{"compound": "Co2TaGa", "space_group": "Fm-3m", "method": "DFT (r2SCAN)", "formation energy of the most stable exchange antisite pair [eV]": 2.09}
{"compound": "Ag2HfS3", "space_group": "Cmce", "method": "evGW0", "theoretical E_g [eV]": 2.12}
{"compound": "Li7Ba2NiN4", "space_group": "Imm2", "method": "DFT (r2SCAN)", "theoretical E_g [eV]": 0.00}
{"compound": "LaAuGe", "space_group": "P6_3mc", "method": "DFT (r2SCAN)", "ΔE_f [eV per atom]": -0.98}
{"compound": "CaZr(BO3)2 (calcium zirconium borate)", "space_group": "R-3", "method": "DFT (r2SCAN)", "shear modulus of elasticity [GPa]": 59, "Young's modulus E [GPa]": 152}
{"compound": "NiZn4", "space_group": "I4/m", "system": "(231) surface, no spin", "method": "DFT (r2SCAN)", "workfunction [eV]": 4.48}
{"compound": "FeGe3", "space_group": "P-1", "method": "DFT (r2SCAN)", "ΔE_f [eV per atom]": 0.25}
{"compound": "ZnAl2GeN4", "space_group": "Pmn2_1", "method": "DFT (r2SCAN)", "conduction-band effective mass [m_e]": 0.27}
{"compound": "YAl3N4", "space_group": "Cm", "system": "Cu_{i}", "method": "DFT (r2SCAN)", "lattice volume expansion due to a single copper interstitial [Å3]": 21.4, "change in the cell's net magnetic moment due to a single copper interstitial [Bohr magnetons]": 1}
{"compound": "Gd5Y3O12", "space_group": "I2_12_12_1", "method": "r2SCAN+rVV10", "volume [Å³ per atom]": 15.3}
{"compound": "zvyagintsevite (Pd3Pb)", "system": "(221) surface", "method": "DFT (r2SCAN)", "surface energy γ [J/m²]": 1.24}
{"compound": "Ca2Au5Zn5", "space_group": "Pmmm", "method": "DFT (r2SCAN)", "incompressibility [GPa]": 93}
{"compound": "perovskite LuGaO3", "method": "hybrid DFT (HSE06)", "volume [Å³ per atom]": 10.7}
{"compound": "ScCoGe", "space_group": "Pnma", "system": "(101) surface, no spin", "method": "DFT (r2SCAN)", "workfunction [eV]": 3.40}
{"compound": "Ac4Pt3Te", "space_group": "P6_3/mmc", "method": "DFT (r2SCAN)", "shear modulus of elasticity [GPa]": 29, "Young's modulus E [GPa]": 75}
{"compound": "Lu2MgSe4", "space_group": "Pnma", "method": "DFT (r2SCAN)", "D_calc [g cm⁻³]": 6.51, "signed distance to the hull of all other phases (positive above) [meV atom⁻¹]": 79, "E_coh [eV per atom]": 4.77}